AM05 gives a PdAu2(10-11) slab (R-3m, No. 166) (13.5 Å thin film) (remark: doubtful: it includes the strain energy of another functional's geometry) a surface energy σ of 1.64 J/m^2.
MACE-MPA-0 (machine-learned potential) gives the (110) surface of MgScPtAu (F-43m) (4.6 Å film) a surface energy σ of 0.96 J/m^2.
r2SCAN+D3(BJ) gives the (010) surface of Pt5PdGe2Si (Amm2) (5.7 Å film) (remark: doubtful: it includes the strain energy of another functional's geometry) a surface energy σ of 1.85 J/m^2.
DFT-r2SCAN gives the (10-10) surface of NiAgCu4 (P-3m1) (9.0 Å film) a surface energy σ of 1.45 J/m^2.
WC predicts that the (100) surface of Rb3AuI2 (I4/mmm) (10.2 Å film) (remark: doubtful: it includes the strain energy of another functional's geometry) has a surface energy σ of 0.19 J/m^2.
r2SCAN+SOC gives a MgLaCu2Ga2(11-20) slab (P-3m1, No. 164) (8.5 Å thin film) (remark: doubtful: it includes the strain energy of another functional's geometry) a surface energy σ of 1.20 J/m^2.
DFT (LDA) predicts that the (010) surface of YAsS (Pnma) (3.8 Å film) (remark: doubtful: it includes the strain energy of another functional's geometry) has a surface energy σ of 0.89 J/m^2.
DFT-PBEsol predicts that an InGaO2(10-10) slab (R-3m, No. 166) (5.2 Å thin film) has a surface energy σ of 1.24 J/m^2.
PET-OMAD-S+D3(BJ) (machine-learned potential) gives the (010) surface of InGaBP3 (Cm) (5.5 Å film) a surface energy σ of 1.14 J/m^2.
PBEsol+D3 predicts that a Ca5S4Se(010) slab (C2/m, No. 12) (6.0 Å thin film) (remark: doubtful: it includes the strain energy of another functional's geometry) has a surface energy σ of 1.28 J/m^2.
DFT-r2SCAN predicts that a EuAuAs(11-20) slab (P63/mmc, No. 194) (4.4 Å thin film) has a surface energy σ of 0.89 J/m^2.
Measurements on Pt (Fm-3m) find a mean surface energy of 2.28 J/m² (at the melting point). vdW-DF predicts that a Pt(10-11) slab (P63/mmc, No. 194) (8.6 Å thin film) (remark: doubtful: it includes the strain energy of another functional's geometry) has a surface energy σ of 1.41 J/m^2.